Q: What does DFT (r2SCAN) give for Ta2GaC MAX phase in P63/mmc?
A: The phonon energy at 50% accumulation of the 77 K electrical resistivity is 15 meV.

Q: What does DFT (r2SCAN) give for trigonal Nb2C in P-3m1?
A: The phonon energy at 50% accumulation of the 77 K electrical resistivity is 20 meV.